Simulation summary

With r²SCAN, we obtain for a complex of substitutional Hf on the Al site and substitutional Ge on the Al site in α-alumina (space group R-3c) (charge 0, atom: Ge with 3 O at 1.87 Å, part of the defect) a QTAIM atomic charge of Ge in the ground state of 1.45 e. Calculations on Ca on Y's site next to Ge on Y's site in cubic Y2O3 (space group Ia-3) (charge 0, on the Y site with 6 O at 2.25 to 2.33 Å, atom: Ge with 4 O at 1.80 to 1.82 Å, part of the defect) with r²SCAN yield a QTAIM atomic charge of Ge in the ground state of 2.38 e. Calculations on a complex of Li at an interstitial site and a substitutional Al dopant in germanium (defect charge 0, lattice constants taken from experiment) with r²SCAN yield a Ge Bader charge (mean of 3 atoms, 2.3 Å from defect centre) of -0.54 e, a Ge Bader charge (mean of 3 atoms, 3.2 Å from defect centre) of -0.14 e, a Bader charge of one Ge atom 3.7 Å from the defect center of -0.53 e, a Ge Bader charge (mean of 3 atoms, 3.8 Å from defect centre) of -0.07 e, a Bader charge of one Ge atom 4.2 Å from the defect center of 0.01 e and a Ge Bader charge (mean of 3 atoms, 5.0 Å from defect centre) of 0.01 e.